{"formula": "CuCoRhIr(11-20) slab", "sg": "No. 156", "case": "7.9 Å thick film", "xc": "r2SCAN meta-GGA", "magnetic moment [μB per atom]": 0.86}
{"formula": "FeAuZn", "sg": "P4/nmm", "xc": "HSE12s", "magnetic moment [μB per atom]": 1.00}
{"formula": "MnTiSe4", "sg": "No. 12", "xc": "vdW-DF", "magnetic moment [μB per atom]": 0.51}
{"formula": "Ir3Mn(1 1 1) slab", "sg": "No. 221", "case": "4.4 Å thick film", "xc": "BEEF-vdW", "magnetic moment [μB per atom]": 0.87}
{"formula": "Ti3In2", "case": "(10-11) film, about 8 Å thick ({411} on the underlying cubic axes)", "xc": "DFT (PBEsol)", "magnetic moment [μB per atom]": 0.25}
{"formula": "Pd2UGe2(1 0 0) slab", "sg": "No. 139", "case": "8.2 Å thick film", "xc": "r2SCAN meta-GGA", "remark": "not the ground state", "magnetic moment [μB per atom]": 0.62}
{"formula": "Cu4PtCo(10-10) slab", "sg": "No. 164", "case": "6.7 Å thick film", "xc": "HSE06 hybrid DFT", "magnetic moment [μB per atom]": 0.33}
{"formula": "AgPd8Fe2", "case": "(100) surface slab, thickness ≈ 13 Å, indices referred to the ordered cell", "xc": "HSE06 hybrid DFT", "magnetic moment [μB per atom]": 0.86}
{"formula": "Pt2Ag6Mn", "sg": "No. 71", "xc": "DFT (PBEsol)", "magnetic moment [μB per atom]": 0.50}
{"formula": "Al4CoRh3", "sg": "No. 123", "xc": "DFT-LDA", "magnetic moment [μB per atom]": 0.00}
{"formula": "Co3AuSn2", "case": "(10-10) film, about 11 Å thick (on the ordered crystal's own axes)", "xc": "mBEEF", "magnetic moment [μB per atom]": 0.69}
{"formula": "TlMoOI4", "sg": "No. 5", "case": "2D sheet, 1-layer slab", "xc": "TASK", "remark": "not the ground state", "magnetic moment [μB per atom]": 0.14}